DFT results

rev-vdW-DF2 run on atomic Cl adsorbed on TiN(111), with a full layer of O in the places of the next N, and H on one O in three, coverage 1.08 per nm² (remark: an idealized termination; a bond of the surface opens) finished: min. d(Cl–Ti), adsorbate Cl to surface Ti = 2.23 Å